Formula	System	Method	Remark	Free-surface segregation energy from an interstitial site in bulk Cu (negative if bound) (solute on the W fracture surface) [eV]
H at the coincidence-site interface formed by joining Cu(111) to W(110)	one impurity atom per 1.11 nm², near-coincidence match of 10:8 surface cells, in-plane rotation 5.3°, misfit accommodated by straining the tungsten -0.3% and -2.3%	r2SCAN meta-GGA	not checked against measurements; an idealized interface, with no sites tried inside the W; the conductor would break within itself first	-1.21